{"formula": "Sc31WAg32", "sg": "Im-3m, no. 229", "xc": "r²SCAN", "computed band gap [eV]": 0.00}
{"formula": "Mg8GaIr7F48", "sg": "R-3, no. 148", "xc": "r²SCAN", "density [g/cm³]": 5.27, "energy above competing phases [meV/atom]": 4, "cohesive energy [eV/atom]": 4.25, "states at Fermi level [per eV per atom]": 0.34}
{"formula": "CoNi3Si8", "sg": "Pm-3m, no. 221", "xc": "r²SCAN", "net moment [μB per atom]": 0.00}
{"formula": "α-trizinc bis(orthophosphate)", "xc": "r²SCAN", "energy of formation [eV per atom]": -2.13, "observed": "Zn3(PO4)2 (phase not stated): formation enthalpy = -2892 kJ/mol (298 K)"}